First-principles data

RbLa2TaO6 (P-31m); HSE06; theoretical band gap 4.9 eV